First-principles data

Crystal  Symmetry  System  Functional  Remark  Result
cubic Ni2BaF6  Fm-3m  double counting: following, kelvin: 600  PBEsol+DMFT at 600 K, paramagnetic  -  DMFT spectral gap in the paramagnetic state 6.9 eV; largest long-time local moment (z component, paramagnetic DMFT) 1.9 μB; largest equal-time local moment ⟨m_z²⟩^(1/2) from dynamical mean-field theory (DMFT) 1.95 μB
TmB3O6  R3  -  PBE  4f moments left out  net magnetic moment μ 0.00 μB per atom
orthorhombic Fe3Li5O8  Cmm2  -  r2SCAN+U  -  computed direct band gap 0.59 eV
tetragonal NiEr2Sb2  P-4m2  -  r²SCAN  -  enthalpy of formation -1.13 eV per atom